According to PW91, SnC2O6 [No. 21] (remark: doubtful: it includes the strain energy of another functional's geometry) has a formation energy from the elements of -0.8 eV atom⁻¹.
At the PW91 level, Pb2SnTi3O9 [No. 123] (remark: doubtful: it includes the strain energy of another functional's geometry) shows a formation energy from the elements of -2.3 eV atom⁻¹.
At the DFT (LDA) level, ReSeO6 [No. 191] (remark: doubtful) shows a formation energy from the elements of -1.2 eV atom⁻¹.
At the DFT (PBE) level, Ni4AlAs3 [No. 164] (P-3m1-ordered, unlike-pair fraction 12%) (remark: doubtful: it includes the strain energy of another functional's geometry) shows a formation energy from the elements of -0.3 eV atom⁻¹.
At the SCAN level, B2NSb [No. 187] (remark: doubtful: it includes the strain energy of another functional's geometry) shows a formation energy from the elements of 1.7 eV atom⁻¹.
At the DFT (r2SCAN) level, La2LuTaO7 [Cmmm] shows a formation energy from the elements of -3.6 eV atom⁻¹.
At the DFT (r2SCAN) level, Mn2HgPb [No. 123] (remark: not the ground state; doubtful: it includes the strain energy of another functional's geometry) shows a formation energy from the elements of 0.2 eV atom⁻¹.
According to MACE-MPA-0+D3(BJ) (machine-learned potential), alumotantite (aluminum orthotantalate) has a formation energy from the elements of -3.1 eV atom⁻¹.
At the DFT (PBEsol) level, RbNaSeO4 [No. 164] shows a formation energy from the elements of -1.4 eV atom⁻¹.
According to DFT (PBEsol), ordered AlAs0.8Sb0.2 [No. 8] has a formation energy from the elements of -0.4 eV atom⁻¹.
At the DFT (PBEsol) level, HfTi2TaSi8 [No. 6] shows a formation energy from the elements of -0.6 eV atom⁻¹.
According to rev-vdW-DF2, MoSeTe [No. 187] has a formation energy from the elements of -0.4 eV atom⁻¹.
According to DFT (PBEsol), ScPb2PTe6 [Fm-3m] has a formation energy from the elements of 0.0 eV atom⁻¹.
According to DFT (PBEsol), CdMg4SSe4 [No. 44] has a formation energy from the elements of -1.1 eV atom⁻¹.
According to DFT (PBEsol), HfNbN2 [P-6m2] has a formation energy from the elements of -1.5 eV atom⁻¹.
According to DFT (PBEsol), Ca2MgH4P2O10 [P-1] has a formation energy from the elements of -2.4 eV atom⁻¹.
At the DFT (r2SCAN) level, ZrV2N3 [P-3m1] (remark: doubtful: it includes the strain energy of another functional's geometry) shows a formation energy from the elements of -1.4 eV atom⁻¹.
According to PET-MAD-S 1.6 (machine-learned potential), Ba2HfZrS6 [No. 164] has a formation energy from the elements of -2.1 eV atom⁻¹.
At the DFT (PBEsol) level, Sr2TiRuO6 [I4/m] shows a formation energy from the elements of -2.6 eV atom⁻¹.
At the DFT (PBEsol) level, HfTiN2 [P-6m2] (remark: doubtful: it includes the strain energy of another functional's geometry) shows a formation energy from the elements of -1.8 eV atom⁻¹.
According to DFT (LDA), YFe2CoH6 [No. 38] has a formation energy from the elements of -0.2 eV atom⁻¹.
At the DFT (PBEsol) level, Pb2SSe [R-3m] shows a formation energy from the elements of -0.5 eV atom⁻¹.
At the PBE+U level, SrCo2Cr2O8 [No. 148] shows a formation energy from the elements of -1.9 eV atom⁻¹.
According to DFT (PBEsol), Hf3VN4 [No. 221] (remark: doubtful) has a formation energy from the elements of -1.7 eV atom⁻¹.